Calculations on LiNbO₃ (space group R3) with HSE06, of the electrons alone, at long wavelengths yield a Δn of 0.082 and a refraction index of 2.146. Experiment gives LiNbO3 (R3c) a size of the birefringence of 0.09 (single crystal, at 589 nm) and a refractive index of 2.31 (average).

With r2SCANh, of the electrons alone, at long wavelengths, we obtain for TiO₂ (space group Pbcn) a Δn of 0.118 and a refraction index of 2.507. As measured, TiO2 (phase not stated) has a size of the birefringence of 0.287 (single crystal) and a refractive index of 2.9 (at 488 nm, 298 K).